DFT results

Task: estimate the DFT-r2SCAN result for AgAuMn (Pnma).
Answer: mean atomic volume 16.7 Å³ per atom